DFT (PBEsol) gives the band of the symmetric Co-Cl stretch of Cl bonded to three Co (mixed with the motion of the slab's own bonds; Mo-Cl stretch of Cl bonded to two Co and Mo; one mode per cell) at the reacting site after the step MoCl5 → MoCl4* + Cl* on pristine Co(0001) (0.8 nm² supercell) (remark: such values missed their lab check in r2SCAN+rVV10; the product may have lower forms) a ν̃_harm of 314 1/cm.

hybrid DFT (HSE06) predicts that interstitial O near the orthorhombic HfO₂(100)/amorphous SiO₂ interface (site 0.5 Å deep on the a-SiO₂ side of interface 1, coordination 1 Hf + 1 O for q = +1, 1 Hf + 1 Si for q = -2) (remark: one site in one model; a metastable level; this method missed its lab check) has an E_t − E_V (+1/0, o-HfO₂) of 2.09 eV, an E_C − ε(+1/0) for orthorhombic HfO₂ of 3.95 eV, a Fermi level above the amorphous SiO₂ VBM at which charge states +1 and 0 have equal formation energy of 2.64 eV, a (+1/0) charge transition level below the CBM of amorphous SiO₂ of 4.83 eV, an E_t − E_V (0/-1, o-HfO₂) of 2.47 eV and an E_C − ε(0/-1) for orthorhombic HfO₂ of 3.56 eV.

PBEsol at r2SCAN's lattice predicts that the C–Ga complex (C_O–Ga_In) in bixbyite diindium trioxide (charge state +4, C1 symmetry) (remark: the defect has a further local mode, which wasn't calculated) has a ⟨d(C–O)⟩ over 2 O neighbors of the defect C of 1.272 Å.

DFT (r2SCAN) gives an In atom (bonded to 6 O; 2.54 Å from the defect) at interstitial H (charge +1; as a hydroxyl; nearest metals Ga at 2.3 Å, Ga at 2.5 Å, In at 2.5 Å, Ga at 2.6 Å and Ga at 3.0 Å) in amorphous In-Ga-O with In:Ga = 1:5 (remark: such values missed their lab check, which had only other elements; a learned potential made the glass) a C_Q (e²qQ/h) of ¹¹⁵In of 72 MHz and an EFG tensor asymmetry of 0.84.

DD-PBE0 on HSE06 geometries gives the Al–F complex (Al_Si–F_O) in zircon (ZrSiO₄) (charge -1, spin 1/2, about Cs symmetry, nucleus: Zr with 7 O at 2.16 to 2.34 Å and 1 F at 2.25 Å, with the most spin) a Voronoi atomic spin population ρ of 0.731 electrons.

r2SCAN+rVV10 gives the reaction AsH2C(CH3)3(g) + Cl* → AsHC(CH3)3* + HCl(g) (exchange with a surface group; the molecule's H atom bonds to the surface group's Cl atom, and the rest of the molecule stays on the surface) at a surface In atom on otherwise clean InP(001)(2×4) terminated by heterodimers (adsorbate on an adjacent P: H, cell area: 2.77 nm²) a change in the supercell dipole moment along the outward surface normal from the pre-reaction surface to the TS of 0.88 e Å and a μ_after − μ_before for the surface in this step (per cell, outward component, without any gaseous product) of 1.25 e Å.

DFT (PBEsol) gives the band of the O-H stretch of hydrogen-bonded OH bonded to two Zr (one mode per cell) at the reacting site before the step O-HfCl3* + H2O → O-HfCl2(OH)* + HCl (earlier: HfCl4 binds at O-H and loses Cl as HCl) on hydroxylated monoclinic ZrO2(-111), with 4.5 bridging OH per nm² (1.3 nm² cell) an average interatomic distance in the bonds that stretch of 0.985 Å.

hybrid DFT (HSE06) gives interstitial O in amorphous In-Ga oxide (In:Ga = 3:1) (at a site where it rests at charge 0 as a peroxide ion, with O bonded to In at 2.09 Å, In at 2.23 Å, and O bonded to In at 2.20 Å, In at 2.22 Å) (remark: a learned potential made the glass; not checked against measurements, and a related check on crystals missed; a single hole may be bound too weakly; one site in one model) an E_CBM - E(2−/−) of 1.04 eV and an E(2−/−) - E_VBM of 1.17 eV.

r2SCAN+rVV10 gives an adsorbed Sb monomer on Ru(0001) with a complete H adlayer occupying the threefold fcc sites a d_min(adatom–H) at the saddle point of the lowest-energy hopping path of 2.41 Å, a perpendicular height at the transition state for the most favourable hop, referenced to the clean surface's highest atom of 1.16 Å, a net atomic charge from Bader analysis at the saddle of the easiest hop of 0.40 e and a size of the adatom's Hirshfeld spin moment at the activated state of the easiest hop of 0.00 μ_B.

LAK on r2SCAN geometries gives an In atom (bonded to 5 O; 3.80 Å from the defect) at interstitial H (charge -1; as H on metal; nearest metals In at 1.9 Å, In at 2.0 Å, In at 2.9 Å, Zn at 3.1 Å and Zn at 3.4 Å) in amorphous In-Zn-O with In:Zn = 5:1 (remark: such values missed their lab check, which had only other elements; a learned potential made the glass; usually not the lowest form at this charge) a C_Q (e²qQ/h) of ¹¹⁵In of 198 MHz.

HSE06 ΔSCF on r2SCAN+rVV10 geometries gives a C atom (in C5H9N2, which has no bond to the surface; bonded to 3 H and N; C-N 1.46 Å) of reacted 1,3-dimethylimidazol-2-ylidene (turned into C5H9N2 (with H from the slab, with no bond to the surface)) on TMS-silylated amorphous SiO₂ with 2.1 O-SiMe3 and 2.1 OH per nm² (at a coverage of 0.69/nm²) (remark: not checked against measurements; one small patch, and a learned potential made the glass; the surface is metastable, as it has a lower form; other products may be lower) a core-level C 1s binding-energy shift (relative to C bonded to 3 H and N in gaseous IMe) of 0.03 eV.

PBEsol on HSE06 geometries gives Ag on Zn's site next to N on O's site in wurtzite ZnO (P63mc) (charge -1, spin 1/2, about C3v symmetry, nucleus: O with 3 Zn at 1.92 to 1.93 Å and 1 Ag at 2.25 Å, 3.59 Å from the atom with the most spin, mean of 3 alike) a Fermi contact hyperfine coupling a_iso of ¹⁷O of -6.42 MHz, an anisotropic ¹⁷O hyperfine coupling constant b (A∥ = a + 2b) of -6.34 MHz, a ¹⁷O quadrupole coupling constant of 1.36 MHz and a Voronoi atomic spin population ρ of 0.039 electrons.

harmonic transition-state theory on rev-vdW-DF2 predicts that the reaction Rh(acac)(cod)* + O* → Rh(cyclo[CCH2CH2CHCHCH2CH2CH])(acac)* + OH* on Rh(211) precovered with 7.9 O per nm² (1.78 nm² cell, acac: acetylacetonate, cod: 1,5-cyclooctadiene) (remark: this method missed its lab check on clean surfaces' barriers; the surface itself rearranges; the layer rearranges into a higher form than its reference, and a lower one may exist; the barrier may be too high, as the path starts above the reactants' lowest state; may be too fast, as any rise to the separated fragments isn't counted) has a log10 of the forward reaction rate per site in s⁻¹ at unit coverages and 200 °C of -7.3, a log10 of the forward reaction rate per site in s⁻¹ at unit coverages and 300 °C of -3.8 and a log10 of the forward reaction rate per site in s⁻¹ at unit coverages and 400 °C of -1.3.

rev-vdW-DF2 gives the reaction SiH3Cl* → SiH3* + Cl* on Si-terminated Mo3Si(110) precovered with 17.0 O per nm² (1.35 nm² cell) (remark: this method missed its lab check on clean surfaces' barriers; the surface itself rearranges; the layer rearranges into a lower form than its reference; it may split as it lands; the layer has a lower arrangement that the search missed; the barrier may be too high, as the path starts above the reactants' lowest state; counts from the reactant's rearranged layer; the top may be too high, as its layer is in a higher form than the reactant's; the search may have missed a lower arrangement of the layer; may include a further rebuilding of the surface) an E_a from the adsorbed reactant of 2.84 eV.

LAK with a full core hole on r2SCAN geometries predicts that an O atom (neighbours Ga at 1.86 Å (which has 4 O), Ga at 1.89 Å (4 O), Ga at 1.95 Å (3 O); 3.18 Å from the defect) at an O vacancy (charge 0; the missing O was bonded to 2 Ga and 1 Zn; nearest metals Zn at 1.6 Å, Ga at 1.7 Å, Ga at 2.4 Å, Ga at 3.1 Å and Ga at 3.2 Å) in amorphous Ga-Zn oxide (Ga:Zn = 2:1) (remark: such values missed their lab check; a learned potential made the glass) has an O K-edge XANES onset shift (same atom, with defect minus without) of -0.61 eV and an O K-edge XANES centroid shift (same atom, with defect minus without) of 0.15 eV.

RPBE + harmonic transition-state theory on rescaled r2SCAN geometries and vibrations gives Iᵢ migration in titanium aluminum nitride (TiAlN₂) (I4₁/amd) (ground state I_N with the N atom pushed out, fast direction lying in (001), p(HI) = p(H₂) = 1 bar, infinite dilution, compound formation suppressed) (remark: not checked against measurements; the small cell strains the interstitial, raising its energy; the small cell strains the saddle, raising its energy; one saddle of the network is mostly a move of host atoms, with an assumed prefactor; a lower path may have been missed; reaching this path from the most stable site may cost more) a log₁₀ of the permeability Φ (atoms m⁻¹ s⁻¹) at 100 °C of -216.3, a log₁₀ of the permeability Φ (atoms m⁻¹ s⁻¹) at 400 °C of -112.8 and a log₁₀ of the permeability Φ (atoms m⁻¹ s⁻¹) at 800 °C of -64.7.